Calculated properties

When interstitial Ru in luzonite Ga3AlAs4 (space group P-43m) (an ordered alloy) is calculated with r2SCAN meta-GGA, the d_min(Ru–Al), q = +2 is 2.55 Å, the d_min(Ru–Al), q = +1 is 2.53 Å and the d_min(Ru–Al), q = 0 is 2.51 Å.